Br2Sr (space group R-3m) was studied in hybrid DFT (HSE06), where its calculated band gap equals 5.47 eV. Within DFT-LDA, Ni2BiSbO8 (space group Imm2) is found to have a net magnetization of 0.15 Bohr magnetons per atom. AsBa4NiO8 (space group Cmmm) was studied in DFT (r2SCAN), where its calculated density equals 6.493 g cm⁻³, its mean nearest-neighbor separation equals 2.123 Å, its cell parameter a equals 5.653 Å, its lattice constant b equals 12.97 Å, its c lattice constant equals 5.656 Å and its avg. NN distance at the As site (6 neighbors) equals 1.877 Å. VAu3 (space group P63/mmc) was studied in DFT (r2SCAN) (remark: not the ground state), where its K0 equals 140 GPa. Ba2IrZnO6 (space group Fm-3m) was studied in DFT (PBEsol), where its heat of formation equals -1.87 eV atom⁻¹. GaHSiSr (space group P3m1) ((10-10) in-plane biaxial strain of +2.4%, no out-of-plane cell relaxation) was studied in MS2, where its CBM effective mass equals 0.27 m_0. CoO2Pt delafossite (-3% [1-100] uniaxial strain) was studied in r2SCAN+SOC, where its D(E) averaged from about 0.2 eV below to about 0.2 eV above EF equals 0.122 states/eV per atom. CrLi3O8 (space group I-42m) was studied in hybrid DFT (HSE06), where its largest local magnetic moment (spin contribution) equals 1.135 μB. AsCsI6Li2 (space group R-3) was studied in DFT (r2SCAN), where its K0 equals 10 GPa. HfMgO6Y2 (space group R3) was studied in SevenNet-l3i5 (machine-learned potential), where its min. optical phonon freq. at Γ (imag. as negative) equals 139.3 cm⁻¹. Within hybrid DFT (HSE06), F3KMn (space group I4/mcm) (+1.5% [001] uniaxial strain) (remark: not the ground state) is found to have a calculated band gap of 3.85 eV. H4CuO2F2 (space group C2/m) was studied in r2SCAN+rVV10, where its net magnetization equals 0.11 Bohr magnetons per atom. Within DFT-LDA, Cs2NpCl6 (space group Fm-3m) is found to have a net magnetization of 0.33 Bohr magnetons per atom. Within DFT (PBEsol), AlIn7Sb8 (space group Amm2) (-3% [010] uniaxial strain) is found to have a strain energy of 5.026 meV per atom and a uniaxial stress (+ tensile, − compressive) of -1.703 GPa. Within PET-OMAD-S (machine-learned potential), Mo15W (space group Pm-3m) is found to have a heat of formation of 0.00 eV atom⁻¹. Within DFT (PBEsol), CdCu2O2Se2Sr2 (space group I4/mmm) (in the unit cell of Sr2Cu2ZnO2Se2) is found to have a C33 of 118.5 GPa, a C44 of 22.16 GPa, a Poisson's ratio (Hill) of 0.347, an isotropic aggregate VP of 4.917 km s⁻¹, a polycrystalline shear wave velocity of 2.382 km s⁻¹ and a Debye temperature derived from elastic moduli of 313.6 K.